Relaxed structures from a DFT study of randomly placed Br atoms on Cu sites in Cu (Fm-3m); 2.9 per 100 lattice sites

They can include metastable forms, forms that only their symmetry keeps from distorting, and reference structures, such as a clean host or a free molecule. Many lattices were held, and may come from another functional. Learned potentials proposed many of the starting structures, and made any amorphous part.

A periodic cell (6 Br and 202 Cu atoms), relaxed in PBEsol with the lattice free:
208
Lattice="3.6032 -8.9874 8.963 3.6129 -7.2061 -10.7756 12.6033 5.3872 -0.0023" pbc="T T T"
Cu 5.303 -7.112 -8.94
Cu 10.909 -5.359 -8.919
Cu 7.221 -5.326 -8.902
Cu 9.059 -3.487 -8.886
Cu 12.598 -3.49 -8.926
Cu 16.164 -3.517 -8.876
Cu 14.397 -1.728 -8.944
Cu 9.079 -9.026 -7.159
Cu 7.246 -7.177 -7.173
Cu 5.444 -5.392 -7.207
Cu 9.06 -5.396 -7.187
Cu 7.258 -3.58 -7.196
Cu 14.407 0.039 -7.167
Cu 5.349 -8.993 -7.117
Cu 3.581 -7.166 -7.136
Cu 10.853 -7.232 -7.127
Cu 16.269 -5.439 -7.086
Cu 10.845 -3.576 -7.146
Cu 14.38 -3.53 -7.075
Cu 12.619 -1.75 -7.148
Cu 12.557 -5.41 -7.049
Cu 3.696 -5.405 -5.472
Cu 5.5 -3.622 -5.485
Cu 7.281 -1.818 -5.473
Cu 5.429 -10.812 -5.376
Cu 9.004 -10.805 -5.412
Cu 7.225 -9.015 -5.405
Cu 10.826 -9.037 -5.374
Cu 5.448 -7.209 -5.406
Cu 9.026 -7.238 -5.404
Cu 16.208 -7.225 -5.369
Cu 7.258 -5.424 -5.423
Cu 10.798 -5.426 -5.362
Cu 9.041 -3.617 -5.42
Cu 16.201 -3.618 -5.366
Cu 10.821 -1.795 -5.394
Cu 14.399 -1.798 -5.369
Cu 12.549 0.03 -5.426
Cu 12.615 -7.242 -5.35
Cu 14.412 -5.427 -5.347
Cu 12.606 -3.599 -5.347
Cu 3.816 -3.616 -3.789
Cu 5.537 -1.854 -3.754
Cu 7.258 -3.66 -3.654
Cu 7.296 -0.072 -3.726
Cu 8.994 -12.554 -3.604
Cu 7.221 -10.796 -3.601
Cu 10.789 -10.782 -3.597
Cu 14.434 -10.767 -3.591
Cu 5.444 -9.031 -3.609
Cu 9.018 -9.023 -3.604
Cu 12.614 -9.017 -3.583
Cu 16.217 -8.968 -3.587
Cu 3.689 -7.28 -3.613
Cu 7.244 -7.243 -3.621
Cu 10.81 -7.238 -3.598
Cu 14.41 -7.212 -3.583
Cu 18.014 -7.182 -3.599
Cu 5.48 -5.459 -3.63
Cu 9.016 -5.451 -3.623
Cu 12.604 -5.431 -3.595
Cu 16.218 -5.413 -3.594
Cu 10.788 -3.656 -3.612
Cu 14.404 -3.621 -3.593
Cu 9.038 -1.85 -3.645
Cu 12.531 -1.861 -3.586
Cu 10.788 -0.01 -3.62
Cu 12.487 1.872 -3.618
Br 14.481 0.139 -3.494
Cu 5.518 -0.194 -2.046
Br 3.337 -2.125 -1.866
Cu 7.299 -1.885 -1.87
Cu 8.948 -14.313 -1.789
Cu 7.203 -12.545 -1.794
Cu 10.794 -12.524 -1.781
Cu 5.415 -10.781 -1.802
Cu 9.011 -10.777 -1.791
Cu 12.623 -10.77 -1.785
Cu 16.249 -10.718 -1.793
Cu 19.751 -10.71 -1.792
Cu 7.232 -9.017 -1.807
Cu 10.816 -9.004 -1.798
Cu 14.421 -8.979 -1.797
Cu 18.008 -8.93 -1.79
Cu 5.465 -7.263 -1.82
Cu 9.025 -7.231 -1.816
Cu 12.613 -7.211 -1.809
Cu 16.211 -7.174 -1.806
Cu 3.718 -5.541 -1.775
Cu 7.253 -5.472 -1.829
Cu 10.811 -5.448 -1.819
Cu 14.404 -5.405 -1.814
Cu 5.522 -3.705 -1.834
Cu 9.019 -3.686 -1.83
Cu 12.583 -3.647 -1.819
Cu 16.219 -3.621 -1.812
Cu 10.764 -1.903 -1.823
Cu 14.382 -1.904 -1.764
Cu 9.064 -0.078 -1.839
Cu 10.776 1.797 -1.805
Cu 12.477 3.654 -1.826
Cu 14.493 -12.441 -1.713
Cu 12.438 -0.097 -1.729
Cu 14.08 1.739 -1.608
Br 3.958 0.319 -0.212
Cu 7.193 -14.317 0.012
Cu 9.022 -12.549 0.004
Cu 7.22 -10.772 0.003
Cu 10.826 -10.758 0.006
Cu 14.443 -10.701 0.029
Cu 5.418 -8.995 -0.014
Cu 9.028 -8.993 -0.01
Cu 12.617 -8.976 -0.011
Cu 16.219 -8.933 -0.003
Cu 3.608 -7.243 -0.006
Cu 7.237 -7.234 -0.013
Cu 10.819 -7.206 -0.018
Cu 14.407 -7.173 -0.024
Cu 18.016 -7.158 -0.003
Cu 5.464 -5.482 -0.011
Cu 9.026 -5.457 -0.013
Cu 12.6 -5.405 -0.026
Cu 16.207 -5.389 -0.023
Cu 3.629 -3.852 -0.016
Cu 7.267 -3.71 -0.022
Cu 10.783 -3.663 -0.019
Cu 14.395 -3.632 -0.011
Cu 5.653 -1.916 -0.045
Cu 8.993 -1.897 -0.01
Cu 12.558 -1.884 -0.008
Cu 1.453 -1.797 0.05
Cu 7.309 -0.077 0.039
Cu 10.701 -0.14 -0.018
Cu 14.356 -0.116 0.017
Cu 9.024 1.822 -0.003
Cu 10.779 3.704 -0.021
Cu 12.445 1.707 0.057
Cu 5.508 2.08 0.206
Br 3.49 -1.938 1.708
Cu 7.224 -12.556 1.782
Cu 9.034 -10.77 1.773
Cu 5.401 -10.749 1.759
Cu 12.658 -10.742 1.791
Cu 7.227 -8.983 1.774
Cu 10.828 -8.975 1.776
Cu 14.413 -8.947 1.768
Cu 5.414 -7.221 1.78
Cu 9.031 -7.207 1.789
Cu 12.614 -7.177 1.759
Cu 16.205 -7.161 1.766
Cu 3.593 -5.482 1.801
Cu 7.239 -5.456 1.787
Cu 10.812 -5.408 1.777
Cu 14.395 -5.382 1.761
Cu 1.68 -3.722 1.778
Cu 5.487 -3.707 1.769
Cu 9.007 -3.654 1.792
Cu 12.585 -3.624 1.781
Cu 16.2 -3.601 1.768
Cu 7.239 -1.871 1.829
Cu 10.769 -1.876 1.8
Cu 14.397 -1.869 1.789
Cu 12.605 -0.169 1.81
Cu 8.946 -0.097 1.841
Cu 5.593 0.045 1.872
Br 10.804 1.762 1.917
Cu 5.4 -12.491 3.505
Cu 7.219 -10.758 3.527
Cu 5.39 -8.972 3.541
Cu 12.644 -8.968 3.538
Cu 7.192 -7.181 3.547
Cu 14.402 -7.161 3.536
Cu 16.167 -5.367 3.537
Cu 9.028 -8.988 3.556
Cu 3.586 -7.198 3.572
Cu 10.831 -7.178 3.554
Cu 5.393 -5.41 3.566
Cu 9.018 -5.394 3.57
Cu 12.604 -5.38 3.557
Cu 3.593 -3.669 3.619
Cu 7.206 -3.629 3.582
Cu 10.802 -3.603 3.578
Cu 14.386 -3.591 3.564
Cu 9.003 -1.847 3.615
Cu 12.59 -1.84 3.606
Cu 14.388 -0.044 3.588
Cu 10.785 -0.111 3.684
Cu 5.281 -10.705 5.278
Cu 7.18 -8.948 5.286
Cu 5.368 -7.177 5.336
Cu 8.951 -7.18 5.269
Cu 12.663 -7.177 5.308
Cu 7.191 -5.359 5.34
Cu 10.823 -5.323 5.322
Cu 14.363 -5.348 5.35
Cu 16.149 -3.555 5.338
Cu 3.594 -5.396 5.373
Cu 9.004 -3.594 5.377
Cu 12.605 -3.576 5.379
Cu 10.803 -1.826 5.419
Cu 14.391 -1.778 5.374
Cu 7.132 -7.062 7.037
Cu 5.251 -8.9 7.137
Br 10.665 -7.167 7.171
Cu 3.575 -7.118 7.17
Cu 8.938 -5.273 7.176
Cu 12.67 -5.303 7.178
Cu 14.394 -3.5 7.16

A periodic cell (6 Br and 202 Cu atoms), relaxed in PBEsol with the lattice free:
208
Lattice="3.5767 -7.1936 -10.7854 -10.8108 3.5796 -7.2056 7.1938 10.7694 -3.5676" pbc="T T T"
Cu -0.051 7.149 -21.528
Cu -3.637 1.764 -19.735
Cu -1.882 3.583 -19.735
Cu -0.061 5.358 -19.731
Cu -3.654 3.563 -17.966
Cu -1.865 5.351 -17.966
Cu -0.075 7.145 -17.978
Cu -5.46 -1.81 -17.946
Cu -3.655 -0.033 -17.937
Cu -1.89 1.764 -17.919
Cu -0.067 3.559 -17.938
Cu 1.735 5.354 -17.933
Cu 5.382 5.364 -17.914
Cu -5.461 -3.618 -16.156
Cu -7.254 -1.825 -16.189
Cu -5.457 -0.021 -16.179
Cu -3.662 1.771 -16.173
Cu -1.864 3.56 -16.181
Cu 1.775 3.56 -16.168
Cu -0.063 5.345 -16.196
Cu 3.581 5.348 -16.178
Cu -3.665 5.354 -16.201
Cu -1.893 7.144 -16.224
Cu 1.742 7.133 -16.218
Cu -0.116 8.955 -16.249
Cu -3.657 -1.817 -16.145
Cu -1.868 -0.023 -16.132
Cu 1.791 -0.007 -16.108
Cu -0.044 1.776 -16.148
Cu 3.602 1.773 -16.136
Cu 5.394 3.564 -16.147
Cu 1.628 8.956 -14.575
Cu 1.765 5.303 -14.455
Cu -0.139 7.135 -14.492
Cu 3.669 7.145 -14.477
Cu -3.64 -3.629 -14.387
Cu -5.466 -1.819 -14.402
Cu -7.285 -0.014 -14.45
Cu -3.654 -0.009 -14.395
Cu -0.008 0.01 -14.37
Cu -5.467 1.787 -14.429
Cu -1.844 1.784 -14.395
Cu 1.794 1.792 -14.374
Cu 5.399 1.777 -14.357
Cu -3.667 3.576 -14.426
Cu -0.034 3.56 -14.405
Cu 3.601 3.569 -14.384
Cu 7.183 3.567 -14.36
Cu -1.868 5.331 -14.433
Cu 5.402 5.356 -14.38
Cu -3.673 7.139 -14.426
Cu -1.882 8.947 -14.439
Cu -0.013 -3.591 -14.332
Cu -1.827 -1.781 -14.346
Cu 1.799 -1.785 -14.334
Cu 3.61 -0.003 -14.346
Cu -3.639 -1.856 -12.678
Cu -5.526 0.009 -12.721
Cu -3.66 1.834 -12.671
Cu -1.86 7.063 -12.688
Br 1.914 7.227 -12.679
Cu -3.755 8.937 -12.682
Cu -0.077 8.989 -12.695
Cu -0.02 -5.407 -12.559
Cu -1.792 -3.6 -12.611
Cu 1.79 -3.588 -12.556
Cu -0.001 -1.783 -12.587
Cu -1.78 0.014 -12.633
Cu 1.797 0.012 -12.586
Cu 5.393 -0.012 -12.557
Cu -7.26 1.769 -12.643
Cu -0.003 1.805 -12.607
Cu 3.602 1.788 -12.588
Cu 7.174 1.783 -12.557
Cu -5.47 3.572 -12.637
Cu -1.85 3.556 -12.637
Cu 1.803 3.57 -12.608
Cu 5.409 3.559 -12.584
Cu 8.959 3.568 -12.561
Cu -3.678 5.343 -12.638
Cu -0.071 5.304 -12.637
Cu 3.669 5.299 -12.588
Cu 7.18 5.359 -12.582
Cu -5.484 7.138 -12.633
Cu 5.431 7.15 -12.584
Cu -1.87 10.829 -12.637
Cu 3.595 -1.777 -12.543
Cu -7.29 0.007 -10.86
Cu -1.829 5.31 -10.874
Cu -3.788 7.067 -10.857
Br -1.951 8.94 -10.944
Cu 1.781 -5.404 -10.777
Cu 0.004 -3.616 -10.813
Cu 3.575 -3.599 -10.772
Cu -1.739 -1.84 -10.817
Cu 1.783 -1.793 -10.799
Cu 5.373 -1.808 -10.762
Cu 0.003 0.018 -10.812
Cu 3.584 0 -10.795
Cu -9.059 1.791 -10.825
Cu 1.806 1.794 -10.814
Cu 5.383 1.779 -10.792
Cu -5.525 1.857 -10.842
Cu -1.735 1.875 -10.826
Cu -7.273 3.583 -10.805
Cu -3.646 3.6 -10.842
Cu 0.031 3.608 -10.82
Cu 3.613 3.568 -10.8
Cu 7.163 3.569 -10.787
Cu -5.493 5.348 -10.823
Cu 1.859 5.315 -10.754
Cu 5.407 5.365 -10.783
Cu 8.938 5.368 -10.794
Cu 0.072 7.074 -10.799
Cu 7.187 7.162 -10.782
Cu -5.454 8.953 -10.766
Br -3.726 -0.028 -10.716
Cu 3.689 7.155 -10.701
Cu 1.808 9.021 -10.688
Cu -0.051 10.741 -10.706
Cu -3.716 10.817 -10.733
Cu -1.845 12.557 -10.733
Cu -5.481 3.621 -9.062
Cu 1.765 -3.603 -9.017
Cu -0.002 -1.813 -9.029
Cu 3.563 -1.8 -9.011
Cu -5.555 -0.065 -8.971
Cu -1.703 0.038 -8.953
Cu 1.793 -0.006 -9.029
Cu 5.359 -0.017 -9.003
Cu -7.316 1.785 -9.043
Cu 0.027 1.818 -9.02
Cu 3.606 1.779 -9.027
Cu -3.518 1.928 -9.026
Cu -9.036 3.579 -8.964
Cu -1.757 3.614 -8.995
Cu 1.838 3.56 -8.998
Cu 5.378 3.572 -9.005
Cu -3.719 5.302 -9.016
Cu 0.113 5.333 -9.006
Cu 3.615 5.371 -8.981
Cu 7.161 5.37 -8.993
Cu -5.456 7.155 -8.961
Cu 1.839 7.169 -8.96
Cu 5.415 7.169 -8.955
Cu 8.942 7.173 -9
Cu -3.451 -1.794 -8.883
Cu -7.227 5.376 -8.946
Cu -3.764 9.014 -8.891
Cu 0.107 8.994 -8.877
Cu 3.619 8.952 -8.938
Cu 1.833 10.739 -8.857
Cu -1.838 10.784 -8.892
Cu -0.075 12.543 -8.887
Br -1.831 6.997 -8.742
Cu 1.868 1.781 -7.272
Cu -1.735 -1.811 -7.167
Cu 1.771 -1.813 -7.23
Cu 0.041 -0.055 -7.248
Cu 3.567 -0.019 -7.225
Cu -1.823 1.825 -7.223
Cu 5.349 1.77 -7.216
Br -5.325 1.88 -7.173
Cu -7.298 3.63 -7.155
Cu 0.065 3.65 -7.232
Cu 3.595 3.579 -7.209
Cu -5.438 5.379 -7.152
Cu 1.851 5.388 -7.162
Cu 5.362 5.371 -7.213
Cu 3.622 7.176 -7.164
Cu 7.172 7.174 -7.183
Cu -3.509 -0.045 -7.147
Cu -3.523 3.698 -7.141
Cu -3.714 7.177 -7.074
Cu 0.119 7.175 -7.064
Cu -1.807 9.013 -7.094
Cu 1.854 8.953 -7.107
Cu 5.405 8.962 -7.146
Cu 0.007 10.752 -7.141
Cu 3.62 10.753 -7.122
Cu -1.725 5.314 -7.026
Cu -0.002 -1.805 -5.395
Cu -1.818 -0.056 -5.35
Cu 1.841 -0.065 -5.408
Br 0.036 1.838 -5.387
Cu 3.574 1.778 -5.404
Cu 1.899 3.662 -5.363
Cu 3.632 5.399 -5.367
Cu 5.386 7.185 -5.364
Cu -3.521 1.793 -5.281
Cu -1.836 3.645 -5.293
Cu -5.405 3.656 -5.282
Cu -3.614 5.414 -5.323
Cu 0.056 5.396 -5.311
Cu 1.86 7.171 -5.329
Cu 3.624 8.967 -5.344
Cu 7.173 8.964 -5.331
Cu 5.404 10.762 -5.332
Cu 3.598 3.586 -3.559
Cu 5.38 8.988 -3.551
Cu -0.003 -0.053 -3.509
Cu -1.819 1.799 -3.475
Cu 1.855 1.803 -3.497
Cu 0.029 3.658 -3.474
Cu 1.839 5.393 -3.539
Cu 3.613 7.18 -3.548
Cu 0.01 1.794 -1.744
Cu 1.815 3.596 -1.744

A periodic cell (6 Br and 202 Cu atoms), relaxed in PBEsol with the lattice free:
208
Lattice="0.0029 7.1827 10.7425 -0.0112 -10.7591 7.1517 14.4884 0.012 -0.004" pbc="T T T"
Cu 14.478 -1.777 1.602
Br 3.742 -1.759 1.687
Cu 10.787 -1.778 1.723
Cu 12.654 0.079 1.716
Cu 1.743 0.158 1.718
Cu 7.262 -1.775 1.789
Cu 9.044 0.017 1.792
Cu 5.524 0.097 1.795
Cu 14.466 -3.811 3.566
Cu 3.717 -3.69 3.64
Cu 7.26 -3.578 3.581
Cu 10.76 -3.619 3.583
Cu 5.509 -1.781 3.649
Cu 9.034 -1.776 3.585
Br 12.687 -1.786 3.57
Cu 7.26 0.017 3.595
Cu 10.79 0.07 3.592
Cu 14.465 0.225 3.586
Cu 1.838 1.828 3.602
Cu 5.492 1.816 3.605
Cu 9.041 1.818 3.598
Cu 12.608 1.825 3.593
Cu 12.563 -5.322 3.659
Br 1.53 -1.816 3.684
Cu 3.694 0.13 3.66
Cu 5.473 -7.164 5.365
Cu 9.019 -7.173 5.379
Cu 12.599 -7.155 5.395
Cu 3.673 -5.393 5.399
Cu 7.255 -5.377 5.366
Cu 10.799 -5.369 5.393
Cu 5.471 -3.585 5.386
Cu 9.026 -3.575 5.381
Cu 3.696 -1.787 5.429
Cu 7.262 -1.777 5.393
Cu 10.781 -1.781 5.448
Cu 5.46 0.022 5.392
Cu 9.043 0.018 5.385
Cu 3.641 1.826 5.423
Cu 7.26 1.806 5.388
Cu 10.847 1.816 5.395
Cu 14.476 1.837 5.431
Cu 5.463 3.594 5.393
Cu 9.051 3.599 5.381
Cu 12.651 3.604 5.39
Cu 1.835 -7.07 5.456
Cu 14.46 -5.328 5.48
Cu 1.843 -3.668 5.462
Cu 12.634 -3.616 5.485
Cu 1.826 0.084 5.458
Cu 12.663 0.083 5.465
Cu 1.813 3.539 5.467
Cu 14.453 -1.794 5.602
Cu 1.8 -8.94 7.092
Cu 12.603 -8.936 7.14
Cu 14.448 -7.166 7.137
Cu 5.482 -5.385 7.147
Cu 9.034 -8.962 7.154
Cu 5.467 -8.949 7.15
Cu 3.659 -7.177 7.158
Cu 7.25 -7.173 7.158
Cu 10.804 -7.171 7.162
Cu 1.83 -5.383 7.205
Cu 9.024 -5.376 7.163
Cu 12.596 -5.4 7.174
Cu 3.665 -3.587 7.164
Cu 7.248 -3.583 7.162
Cu 10.81 -3.583 7.181
Cu 14.479 -3.593 7.229
Cu 1.86 -1.777 7.189
Cu 5.471 -1.782 7.171
Cu 9.023 -1.782 7.187
Cu 12.627 -1.779 7.217
Cu -0.001 0.028 7.21
Cu 3.655 0.012 7.162
Cu 7.25 0.019 7.161
Cu 10.84 0.022 7.174
Cu 1.819 1.81 7.209
Cu 5.466 1.807 7.167
Cu 9.052 1.812 7.169
Cu 12.656 1.835 7.189
Cu 3.647 3.597 7.179
Cu 7.263 3.598 7.163
Cu 10.846 3.605 7.166
Cu 14.475 3.617 7.184
Cu 10.824 -8.953 8.944
Cu 3.639 -8.945 8.941
Cu 14.424 -8.909 8.902
Cu 1.801 -7.26 8.858
Cu 5.461 -7.178 8.944
Cu 12.612 -7.175 8.93
Cu 3.723 -5.388 8.888
Cu 10.811 -5.386 8.948
Cu 14.386 -5.419 8.872
Cu 5.465 -3.584 8.94
Cu 12.621 -3.617 8.921
Cu 1.848 -3.532 8.889
Cu 0.004 -1.791 8.933
Cu 3.673 -1.782 8.935
Cu 7.249 -1.784 8.949
Cu 10.824 -1.786 8.942
Cu 1.859 0.005 8.913
Cu 5.461 0.015 8.933
Cu 9.027 0.02 8.935
Cu 12.656 0.024 8.936
Cu 3.662 1.789 8.912
Cu 7.253 1.813 8.945
Cu 10.845 1.818 8.939
Cu 14.482 1.829 8.926
Cu 1.821 3.601 8.927
Cu 5.46 3.603 8.932
Cu 9.051 3.605 8.946
Cu 12.655 3.622 8.93
Cu 3.642 5.403 8.915
Cu 7.265 5.403 8.934
Cu 10.84 5.394 8.948
Cu 14.463 5.401 8.935
Cu 7.266 -8.94 8.952
Cu 9.034 -7.169 8.955
Cu 7.248 -5.382 8.953
Cu 9.028 -3.586 8.953
Cu 14.413 -3.59 10.64
Cu 12.625 -1.842 10.62
Cu 0.077 0.007 10.615
Cu 1.842 1.793 10.649
Cu 12.659 1.843 10.648
Cu 3.641 3.53 10.64
Cu 3.711 -7.226 10.749
Cu 7.249 -7.16 10.75
Cu 10.828 -7.162 10.741
Cu 14.386 -7.238 10.742
Br 1.803 -5.461 10.679
Cu 5.461 -5.378 10.738
Cu 9.035 -5.377 10.74
Cu 12.625 -5.398 10.722
Cu 7.245 -3.581 10.738
Cu 10.831 -3.599 10.724
Cu 3.714 -3.531 10.721
Cu 1.856 -1.788 10.686
Cu 5.486 -1.767 10.716
Cu 9.035 -1.785 10.726
Cu 3.67 0.015 10.698
Cu 7.249 0.018 10.726
Cu 10.792 0.019 10.677
Cu 5.464 1.806 10.712
Cu 9.042 1.815 10.723
Cu 7.263 3.605 10.726
Cu 10.845 3.604 10.722
Cu 14.476 3.6 10.676
Cu 1.777 5.39 10.65
Cu 5.522 5.406 10.658
Cu 9.038 5.4 10.72
Cu 12.635 5.401 10.7
Cu 0.009 -1.937 12.363
Cu 1.868 0.083 12.415
Cu 0.049 1.813 12.443
Cu 1.796 3.485 12.426
Cu 12.66 3.535 12.448
Cu 7.243 -5.37 12.528
Cu 10.832 -5.375 12.524
Cu 1.857 -3.609 12.508
Cu 5.457 -3.576 12.526
Cu 9.026 -3.597 12.518
Cu 12.633 -3.606 12.502
Cu 3.706 -1.767 12.459
Cu 7.25 -1.786 12.516
Cu 10.779 -1.845 12.505
Cu 5.467 0.018 12.506
Cu 9.038 0.007 12.511
Cu 3.669 1.803 12.497
Cu 7.268 1.795 12.513
Cu 10.785 1.849 12.513
Cu 5.527 3.533 12.525
Cu 9.028 3.621 12.517
Cu 3.699 -5.381 12.591
Cu 14.402 -5.38 12.572
Br 12.783 -0.07 12.572
Cu 1.802 -5.366 14.328
Cu 5.476 -5.374 14.326
Cu 9.039 -5.366 14.315
Cu 12.615 -5.377 14.329
Cu 3.683 -3.599 14.304
Cu 7.25 -3.568 14.306
Cu 10.831 -3.591 14.307
Cu 14.4 -3.637 14.311
Cu 5.466 -1.774 14.302
Cu 9.035 -1.792 14.306
Br 1.696 -1.651 14.301
Cu 7.257 0.004 14.305
Cu 3.731 0.072 14.304
Cu 1.891 1.801 14.317
Cu 5.504 1.797 14.316
Cu 9.023 1.797 14.316
Cu 12.611 -1.852 14.377
Cu 10.767 0.012 14.366
Cu 14.467 0.227 14.476
Cu 1.795 -3.6 16.115
Cu 5.45 -3.554 16.084
Cu 9.042 -3.571 16.096
Cu 12.63 -3.582 16.11
Cu 7.254 -1.777 16.096
Cu 10.816 -1.786 16.11
Cu 3.704 -1.737 16.111
Cu 14.376 -1.758 16.158
Cu 3.62 -3.474 17.808
Cu 7.254 -3.56 17.884
Cu 10.828 -3.565 17.884
Cu 14.454 -3.536 17.852
